Calculations on ordered Ga0.125Al0.875P (P-42m) with HSE06 hybrid DFT yield a lattice constant a of 5.476 Å and a lattice constant c of 10.95 Å.
Calculations on a neutral Pt-on-Ge antisite in YPt2Ge (P63/mmc) (32-atom cell) with r²SCAN+SOC yield a density of states within about 0.4 eV of the Fermi level of 0.426 states/eV per atom.
With r²SCAN+D3(BJ)-ATM, we obtain for the (10-10) facet of hafnium rhodium arsenide (HfRhAs) (P-62m) (film thickness 5.7 Å) a density of states within about 0.2 eV of the Fermi level of 0.702 states/eV per atom.
Calculations on MgPdAuZn (F-43m) with r2SCAN meta-GGA yield a volume of 16 Å³ per atom.
With r²SCAN+D4, we obtain for In8TeS2Se5 (Pm) a volume of 30 Å³ per atom.
With r2SCAN meta-GGA, we obtain for a nitrogen substitutional on oxygen (4-fold site) in GdCrO3 (gadolinium chromite) (Pnma) (1 out of 24) (remark: not the ground state) a net spin moment of the cell of 79 μB and a largest spin moment on one atom of 6.941 μB.
Calculations on neutral rhodium on the hafnium site in Hf-Ti-Mn-Rh compound HfTiMnRh (P4mm) (pure-element reservoirs, 32-atom supercell) with r2SCAN meta-GGA yield a formation energy of 1.4 eV.
With DFT (PBEsol), we obtain for the (001) facet of Au-Cu compound Au3Cu2 (C2/m) (film thickness 4.5 Å) (remark: doubtful: the k-mesh, or the interpolation on it, may be too coarse) a work function of 4.8 eV.
With r²SCAN+SOC, we obtain for neutral iridium on the silicon site in strontium iridium silicide (SrIr2Si2) (I4/mmm) (45 atoms/cell) a density of states within about 0.4 eV of the Fermi level of 0.344 states/eV per atom.
Calculations on the (010) facet of indium aluminum phosphide (In2AlP3) (Cmc21) (film thickness 10.5 Å) with DFT (PBEsol) yield an electron affinity of 4.0 eV.
With HSE06 hybrid DFT, we obtain for RaBe2P2 (I4/mmm) a lattice constant a of 3.780 Å, a lattice constant c of 13.05 Å, a density of 5.450 g/cm³, a mean distance to the nearest neighbour of 2.474 Å and a shortest distance between two atoms of 2.252 Å.
Calculations on the Hf-Ni compound HfNi8 (I4/mmm) with DFT (PBEsol) yield a net magnetic moment of 0.2 μB per atom.
Calculations on the (11-20) facet of zirconium nickel phosphide (Zr2NiP2) (P63/mmc) (film thickness 3.7 Å) with r2SCAN meta-GGA yield a mean distance to the nearest neighbour of 2.443 Å, a distance between the film's outermost nuclei of 2.233 Å and a shortest distance between two atoms of 2.294 Å.
Calculations on the Hf-Re compound HfRe2 (P63/mmc) with vdW-DF-C09 (remark: doubtful: it includes the strain energy of another functional's geometry) yield a formation energy of -0.4 eV per atom.
Calculations on a selenium substitutional on sulfur (next to 1 Mg and 3 Zn) in Zn3MgS2Te2 (Pm) (1 out of 8) with HSE06 hybrid DFT yield a computed widest gap near the Fermi level of 1.643 eV and a computed gap between filled and empty levels of 1.643 eV.
With HSE06 hybrid DFT, we obtain for the (100) surface of Zr2TiO6 (P42/mnm) (7.1 Å film) an electron affinity of 4.1 eV.